First-principles data

Formula; Symmetry; System; Functional; Result
CuRb₂PS₄; Fddd; -; r2SCAN+rVV10; "shortest P–S bond length 2.06 Å; shortest Cu–S bond length 2.34 Å; shortest Rb–S bond length 3.36 Å"
Rb2Ag2USe4; C2/m; -; r2SCAN+rVV10; CBM effective mass 8.40 m_0
HfVAl2; P4/mmm; -; DFT-r2SCAN; mean ε2 over 800–2500 nm (interband only, no Drude term) 37
Al(NO3)3·6H2O; C2/c; -; r2SCAN+rVV10; "DOS effective mass md* of the conduction band 9.0 m_0; 300 K effective density of conduction-band states NC 6.7e+20 cm^-3; ΔE to next CB 0.00 eV; valence band DOS mass 22 m_0; hole effective density of states (Nv) at 300 K 2.6e+21 cm^-3; energy offset between the first and second valence bands 0.00 eV"
GdPtSbO6; P312; 155Gd Mössbauer spectrum; DFT-r2SCAN; "isomer shift δ at the Gd site referred to a source embedded in SmPd₃ 0.54 mm/s; Gd Mössbauer quadrupole coupling constant e²qQ -3.93 mm/s; principal component of the electric field gradient at the gadolinium site -8.92 ×10²¹ V/m²; EFG asymmetry parameter η at the Gd site 0.00"
CsMnInCl4; P21/m; -; r2SCAN+U+rVV10; ΔE to next VB (same spin) 0.03 eV
VPbCsS₄; P2₁/m; -; r2SCAN+rVV10; "average Bader volume per Cs atom 38.3 Å^3; average Bader volume per Pb atom 23.9 Å^3; average Bader volume per V atom 9.5 Å^3; average Bader volume per S atom 32.4 Å^3"
GaCa₂Ge; Amm2; -; DFT-r2SCAN; "plasma frequency 2.61 eV; root-mean-square Fermi velocity 5.07 ×10⁵ m/s; ρ0 × λ 38.1 ×10⁻¹⁶ Ω m²; lowest plasma frequency ωp 1.27 eV; maximum plasma frequency 3.99 eV; figure of merit ρλ along the optimal transport axis 16.8 ×10⁻¹⁶ Ω m²"
RuBaSi; Cmcm; 99Ru Mössbauer spectroscopy; r2SCAN+rVV10; "Ru isomer shift relative to Ru metal -0.33 mm/s; Ru Mössbauer quadrupole coupling constant e²qQ 0.77 mm/s; principal component of the electric field gradient at the ruthenium site 9.95 ×10²¹ V/m²; EFG asymmetry parameter η at the Ru site 0.06"
Pt₂Pd₅Ni₅; C2/m; -; DFT-r2SCAN; "electron occupation of the 3d subshell per nickel atom 8.7; nickel 3d band centre (filled states only, Fermi level at zero) -2.05 eV; electron occupation of the 4d subshell per palladium atom 9.3; palladium 4d band centre (filled states only, Fermi level at zero) -3.11 eV; electron occupation of the 5d subshell per platinum atom 9.0; platinum 5d band centre (filled states only, Fermi level at zero) -3.52 eV"
La₂O₂Se; P6₃/mmc; -; DFT-r2SCAN; "modulus of rigidity 47.9 GPa; elastic modulus (E) 124 GPa; Poisson's ratio 0.29; volumetric mass density 6.17 g cm⁻³; bulk modulus (K) 97.6 GPa; universal anisotropy factor AU 0.10"
ordered MgSe₀.₇₅S₀.₂₅; R3m; -; GW (G₀W₀@r2SCAN); "theoretical smallest valence-to-conduction band separation at the same k-point 4.69 eV; VBM quasiparticle weight Z 0.79; QP weight at the CBM 0.83; theoretical Eg^SOC 4.57 eV; theoretical SOC-corrected minimum direct gap 4.57 eV"